First-principles data

crystal	symmetry	functional	static dielectric constant	experiment
rhombohedral Bi2SeTe2	R-3m, No. 166	HSE06+D3	69.1	-
orthorhombic KS3U	Pnma, No. 62	r²SCAN, with PBEsol+U's ε∞	23.7	-
Ag2HgSiTe2Se2	C2	r²SCAN+rVV10	16.0	-
MnV2O6	Pbcn	PBEsol+U	27.8	-
monoclinic CsI5Sn2	C2/m, No. 12	r²SCAN+rVV10	36.1	-
rhombohedral O6Ta2Zn	R3, No. 146	HSEsol	48.9	O6Ta2Zn (Pbcn): static permittivity 38 (ceramic, 298 K)
tetragonal O4ScTa	P-421m, No. 113	DFT (r2SCAN)	35.4	-
NiAs-type MgTe	-	HSEsol	17.7	MgTe (β, wurtzite, P63mc): static permittivity 6.1
trigonal MgN2SrZn	P3m1, No. 156	DFT (r2SCAN)	16.9	-
trigonal CHf2N4	P-3m1, No. 164	DFT (r2SCAN)	17.3	-
rhombohedral AgIrS2	R-3m, No. 166	hybrid DFT (HSE06)	9.1	-
triclinic Cs2KO8Rb3Ta2	P1, No. 1	PBE0	8.1	-
triclinic CuWO4	P-1	r²SCAN+U, with HSE06's ε∞	15.3	-
monoclinic O8Sc4Ti	Cm, No. 8	DFT (r2SCAN)	24.3	-
Sn7Te3S10Cl8	P1	r²SCAN+rVV10	9.8	-
monoclinic KN3O10Ti	P21, No. 4	r²SCAN+rVV10	6.8	-
orthorhombic CF6Hf2N2	Cmmm, No. 65	r²SCANh	7.0	-
orthorhombic Ba2O5Sc2	Pbam, No. 55	DFT (r2SCAN)	17.7	-
orthorhombic LiO2	-	r²SCAN, with HSE06's ε∞	6.7	-
δ-AlHO2	Pmn21, No. 31	DFT (r2SCAN)	9.3	-
CdSiP2	Pna21	HSEsol	11.2	-
LiGa2TaN4	Pc	DFT (r2SCAN)	10.4	-
monoclinic BaNb2O6	Cm, No. 8	DFT (r2SCAN)	101.0	BaNb2O6 (hexagonal): static permittivity 42 (ceramic, at microwave frequencies)
triclinic CaCu2Li2S8Si2Sr	P1, No. 1	DFT (r2SCAN)	10.2	-